| compound | symmetry | theory | remark | mixing enthalpy with respect to Pmm2 PbCd₃SSe₃ and Pmm2 PbZn₃SSe₃ [meV atom⁻¹] |
|---|---|---|---|---|
| PbZn2CdSSe3 | Pmm2 | PET-OMAD-S (machine-learned potential) | doubtful: the cell and its end members may not have kept one structure | 11.52 |